| formula | symmetry | theory | K$_0$ [GPa] |
|---|---|---|---|
| MnZn2As2 | P-3m1 | r²SCAN | 73 |